First-principles data

[SevenNet-0 (machine-learned potential)] CuAuLa2Se4 (No. 28): mean atomic volume = 25.3 Å³/atom
[MACE-MPA-0 (machine-learned potential)] CuGdAs2 (No. 129): mean atomic volume = 19.4 Å³/atom